Calculated properties

Formula; System; Theory; Remark; Reaction energy before product desorption [eV]
bare Ru(0001); "reaction C2H3O2* → CH3* + CO2 at a full inhibitor layer of acetic acid (bound by AcOH → C2H3O2* + ½ H2; 7.6 per nm²), 1.57 nm² cell"; RPBE//r2SCAN+rVV10; "r2SCAN+rVV10 missed its lab check on layers' densities and losses; other bonds change too; the gaseous product is hardly bound there"; 3.70